Calculated properties

amorphous InGaZnO4 with 6.9 OH/nm², band of the Ga-O stretch of O bonded to Ga and Mo (mixed with the Mo-O stretch of O bonded to Ga and Mo; one mode per cell) at the reacting site before the step O-H* + O-MoO2Cl* → (O)2MoO2* + HCl (earlier: MoO2Cl2 binds at O-H and loses Cl as HCl), simulation cell of 1.2 nm² by GGA-PBEsol (remark: such values missed their lab check in r2SCAN+rVV10; one small patch, and a learned potential made the glass; less sure, as it couples to atoms that were held) => band position (harmonic approximation) 464 cm⁻¹
Si_Ga near the interface of the Si3N4-capped polar faces of GaN, Ga-face GaN(0001)/Si3N4, interface no. 1, 3.3 Å on the GaN side by TASK (remark: one site in one model; one charge is only metastable; the same calculation in HSE06 missed its lab check) => (+1/0) charge transition level above the VBM of GaN 3.13 eV, (0/-1) charge transition level above the VBM of GaN 3.18 eV
AlNb3 in Pm-3n, no. 223, freestanding [100]-oriented nanowire, 0.59 nm in diameter,, 8 atoms per unit cell, composition Al2Nb6, T = 300 K, transport along the wire axis by PBEsol on rescaled r²SCAN geometries (remark: not checked against measurements; functionals differ widely on its moments) => ballistic conductance Gb 4.41 G₀, Sharvin conductance per unit cross section GSh/A 1.28 ×10¹⁵ S/m², ratio of ballistic conductance per cross-sectional area to that of the bulk 1.33, CRTA conductivity divided by the bulk value at identical τ 1.68, percentage of ballistic conductance carried by majority-spin electrons 51 %
conversion of Ru(acac)2(CO)2* to co-adsorbed Ru(acac)(CO)2* and acac* on Ru(10-15) covered beforehand with 8.9 H per nm², 1.69 nm² cell, acac: acetylacetonate by harmonic transition-state theory on optB88-vdW//rev-vdW-DF2 (remark: the same calculation in rev-vdW-DF2 missed its lab check on clean surfaces' barriers; the barrier may be too high, as the path starts above the reactants' lowest state; DFT didn't follow the whole path; may be too fast, as any rise to the separated fragments isn't counted) => decadic logarithm of the forward rate coefficient in s⁻¹ at 200 °C 6.2, decadic logarithm of the forward rate coefficient in s⁻¹ at 300 °C 7.3, decadic logarithm of the forward rate coefficient in s⁻¹ at 400 °C 8.1